Computed values

We ran r²SCAN on a substrate-free layer, 0.68 nm thick, parallel to the (112) plane of NbAs (#109) (non-symmetric slab, 6 layers of atoms, niobium-terminated upper face decorated with ordered oxygen adatoms at an areal density of 3.2 nm⁻²) (remark: magnetic here, unlike the bulk, perhaps spuriously) and found that its height of O above the film's highest atom is 1.23 Å and its shortest distance from adsorbed O to Nb is 1.93 Å.
We ran r²SCAN on a free-standing 1.24 nm thick (010) film of TiSi2 (Fddd) (with a the shortest axis and c the longest, 18 atomic layers, both faces Si-terminated and cut 0.72 Å above the next Ti layer, with 4.9 O atoms/nm² adsorbed in an ordered layer on the top face) and found that its height of O above the film's highest atom is 0.80 Å, its shortest distance from adsorbed O to Si is 1.66 Å and its shortest distance from adsorbed O to Ti is 1.86 Å.